compound	system	method	remark	binding energy of the Ru 3d5/2 photoemission line (zero at the Fermi level, calibrated using one measured line) [eV]	Ru 3d5/2 CLS relative to the substrate component [eV]
Ru(0001) with one hcp-bound O atom per four top-layer Ru atoms (2×2 periodicity)	surface Ru atom (bonded to O and 9 Ru, and to C of the adsorbate; 1.0 Å below the adsorbate-free surface's top heavy atom; one of 2 alike) beside intact adsorbed RuCpEt(CO)2, adsorbed at a surface density of 0.99 × 10¹⁴ per cm²	PBEsol ΔSCF on r2SCAN+rVV10 geometries	its lab check passed, but had no case like this; at best metastable, as a reacted form is lower	280.14	0.14